## tetragonal intermetallic TaMnNi₁₄ (P4/mmm), neutral N in an interstitial position, 32 atoms per supercell, pure elements as reference
PET-OMat-S (machine-learned potential) results
defect formation energy: 0.3 eV

## orthorhombic palladium sulfide Pd₃S (Cmcm), Pd-site Mo (10-fold site), 1/24 substitution
TM results
density of states within about 0.4 eV of the Fermi level: 0.574 states/eV per atom

## Hf2Ta2S5Se3 (P3m1), neutral Se vacancy (site 1 of 3), 36-atom cell
rVV10 results
remark: doubtful: the cell's symmetry or starting geometry may have kept it from a lower structure
density of states within about 0.4 eV of the Fermi level: 0.506 states/eV per atom

## tetragonal intermetallic Hf₃ZrPt₄Pd₈ (I4/mmm)
PET-OMAD-S (machine-learned potential) results
bulk modulus: 196 GPa

## orthorhombic Sc₈Si₄CN (Cmmm)
MS-PBEl results
remark: doubtful: it includes the strain energy of another functional's geometry
energy of formation: -0.8 eV per atom

## rhombohedral lanthanum aluminum nitride La₃AlN (R3̄m), N-site As, 1/7 substitution
HSE06 results
density of states within about 0.4 eV of the Fermi level: 0.397 states/eV per atom

## Ru4IrCo5 (P3m1), Cu substituting for Co (site 1 of 5), 5% Cu
GGA-PBEsol results
density of states within about 0.4 eV of the Fermi level: 1.010 states/eV per atom
spin polarisation near the Fermi level: -23.54 %
net spin moment of the cell: 29.06 μB
largest spin moment on one atom: 1.706 μB

## Sr2RhGa (R3m), (11-20) surface, 10.7 Å film
GGA-PBEsol results
density of states within about 0.2 eV of the Fermi level: 0.692 states/eV per atom

## tetragonal intermetallic IrCo₅Ni (I4mm)
GGA-PBEsol results
lowest optical phonon at the zone centre (negative if imaginary): 85.97 cm⁻¹

## triclinic tantalum niobium carbide Ta₈Nb₂C₅ (P1̄), Ta-site Ti (site 1 of 4), 1/16 substitution
r²SCAN results
lattice constant a: 3.112 Å
lattice constant b: 7.319 Å
lattice constant c: 9.603 Å
mean distance from the doped site to its 3 nearest neighbours: 2.167 Å
change in volume per atom: -0.249 %

## HP2-SiS₂, Si-site Co (site 3 of 3), 1/12 substitution
HSE06 results
computed widest gap near the Fermi level: 1.491 eV
computed gap between filled and empty levels: 1.491 eV
net spin moment of the cell: 3 μB
largest spin moment on one atom: 2.565 μB

## orthorhombic Ag₂ZnSiS₄ (Fmm2)
LDA results
mean electron mass: 0.19 electron masses